Computed values

HSE06 on r2SCAN+rVV10 geometries predicts that Ca2HfO4 (calcium hafnium oxide) (Pbca, #61) has a theoretical VBM–CBM gap of 6.10 eV.
HSE06 on r2SCAN+rVV10 geometries gives an antiparallel bilayer of ZrSe2 in AbC AcB stacking (under a vertical pressure of 2 GPa, sites lettered from the bottom, anions in capitals) (remark: not checked against measurements) a theoretical VBM–CBM gap of 1.14 eV.
HSE06 on r2SCAN+rVV10 geometries predicts that a 90° ferroelectric domain wall lying in the (101) plane of Pca2_1 Hf0.75Zr0.25O2 in the head-to-tail configuration (a twin that exchanges a and c, by the operation (c,-b,a), cations ordered with one Zr in each 12-atom cell) (remark: not checked against measurements) has a theoretical VBM–CBM gap (of a single domain, on the supercell's k-mesh) of 5.78 eV, a theoretical VBM–CBM gap (with the walls, on the supercell's k-mesh) of 5.45 eV, a VBM energy measured from the VBM of a single domain of 0.30 eV, a conduction-band edge shift relative to a single domain of -0.03 eV and a size of the potential step across the wall of 0.25 eV.
HSE06 on r2SCAN+rVV10 geometries gives Hf0.5Zr0.5O2 (polar orthorhombic Pca2₁) doped with Al on 6.25% of the cation sublattice and charge-balanced by vacancies on 1.56% of O sites (lattice-matched to the polar phase's (111) plane under 0% biaxial strain, own minimum-energy orientation, cation disorder from a single Hf15Zr15Al2O63 SQS) (remark: not checked against measurements) a theoretical VBM–CBM gap (counting any defect levels) of 5.18 eV.
HSE06 on r2SCAN+rVV10 geometries gives the polar o-phase of HfO2 (Pca2_1) with Si substituting 3.12% of the cations and 1.56% of the O sites left vacant without charge compensation (0 GPa, one Hf31SiO63 quasirandom supercell, lowest of the unconstrained ferroelectric switching paths found, 32 formula units) (remark: the saddle is unconfirmed) a theoretical VBM–CBM gap (at the transition state) of 2.74 eV.
r2SCAN predicts that polar orthorhombic (Pca21) ZrO2 with Ga on 6.25% of the cation sites and compensating vacancies on 1.56% of the O sites ((111) film at +1% biaxial strain, one quasi-random Zr30Ga2O63 cell) (remark: not checked against measurements) has a theoretical VBM–CBM gap (counting any defect levels) of 4.01 eV.
PBEsol predicts that HfO2 in the tetragonal P42/nmc structure with Mg replacing 6.25% of the cations, charge-balanced by vacancies on 3.12% of the O sites (lattice-matched to the polar phase's (111) plane under +2% biaxial strain, own minimum-energy orientation, cation disorder from a single Hf30Mg2O62 SQS) (remark: not checked against measurements; the tetragonal cell is distorted, and is tetragonal only on average) has a theoretical VBM–CBM gap (counting any defect levels) of 4.15 eV.
HSE06 on r2SCAN+rVV10 geometries gives HfO2 in the tetragonal P42/nmc structure with Al replacing 6.25% of the cations, charge-balanced by vacancies on 1.56% of the O sites (lattice-matched to the polar phase's (001) plane under +3% biaxial strain, own minimum-energy orientation, cation disorder from a single Hf30Al2O63 SQS) (remark: not checked against measurements; the tetragonal cell is distorted, and is tetragonal only on average) a theoretical VBM–CBM gap (counting any defect levels) of 5.80 eV.
HSE06 on r2SCAN+rVV10 geometries predicts that wurtzite Al0.67Sc0.33N with compensating vacancies on 2.08% of the cation sites and compensating vacancies on 2.08% of the N sites (stress-free, one quasi-random Al31Sc16N47 cell) (remark: this method missed its lab check) has a theoretical VBM–CBM gap (counting any defect levels) of 2.37 eV.
HSE06 on r2SCAN+rVV10 geometries gives a rutile TiO2 supercell (8 formula units) with 1 La and 1 P substituting for Ti atoms (relaxed to zero stress, lowest-energy configuration sampled, SG P1) (remark: not checked against measurements; the rutile cell is partly reconstructed) a theoretical VBM–CBM gap of 4.44 eV.
HSE06 on r2SCAN+rVV10 geometries gives polar orthorhombic (Pca21) Hf0.5Zr0.5O2 with Mg on 3.12% of the cation sites and compensating vacancies on 1.56% of the O sites ((001) film at -2% biaxial strain, one quasi-random Zr16Hf15MgO63 cell, uniform polarization reversal with oxygen crossing the cation planes, through Pbcm) a theoretical VBM–CBM gap (at the transition state) of 5.05 eV.
HSE06 predicts that tetragonal (P42/nmc) Hf0.5Zr0.5O2 with Fe on 12.5% of the cation sites and compensating vacancies on 3.12% of the O sites (stress-free, one quasi-random Hf14Zr14Fe4O62 cell) (remark: not checked against measurements; the tetragonal cell is distorted, and is tetragonal only on average) has a theoretical VBM–CBM gap (counting any defect levels) of 3.71 eV.